| compound | symmetry | case | functional | result |
|---|---|---|---|---|
| RbNdTe2 | R-3m | electrons | r2SCAN with spin–orbit coupling | Seebeck coefficient (1e+18 cm⁻³ doping, 300 K) -529 uV/K; Seebeck coefficient (1e+19 cm⁻³ doping, 300 K) -332 uV/K; Seebeck coefficient (1e+20 cm⁻³ doping, 300 K) -151 uV/K; Seebeck coefficient (1e+21 cm⁻³ doping, 300 K) -44 uV/K |
| LiSr3Be3(BO3)3F4 | R3m | - | DFT (r2SCAN) | average frequency weighted by the Li partial VDOS 414 cm-1; average frequency weighted by the Sr partial VDOS 131 cm-1; average frequency weighted by the Be partial VDOS 704 cm-1; average frequency weighted by the B partial VDOS 919 cm-1; average frequency weighted by the O partial VDOS 519 cm-1; average frequency weighted by the F partial VDOS 286 cm-1 |